vdW-DF2 predicts that Nb₁₀AgAu (space group No. 12) (remark: doubtful: it includes the strain energy of another functional's geometry) has an energy relative to the composition-weighted average of Nb₅Ag and Nb₅Au in their Cmmm forms of -2.139 meV/atom.